Computed values

With PBEsol, we obtain for ScAlO3 (R3c) (at 4 GPa) (remark: without LO-TO splitting) a highest phonon wavenumber at q = 0 (without LO–TO splitting) of 724 cm^-1.
With r2SCAN, we obtain for Ge<sub>2</sub>PbSi (#115) (ε<sub>biax</sub> = -1% in the (001) plane) a lattice strain perpendicular to the (001) planes of 0.841 %.
With MACE-MPA-0 (machine-learned potential), we obtain for Ge<sub>2</sub>MoSi<sub>2</sub>W (#123) a cell volume per atom of 14.5 Å3/atom.
With PBEsol, we obtain for beta-Si3N4 (P63/m) (+0.75% biaxial strain in the (11-20) plane) a lattice strain perpendicular to the (11-20) planes of -0.556 %.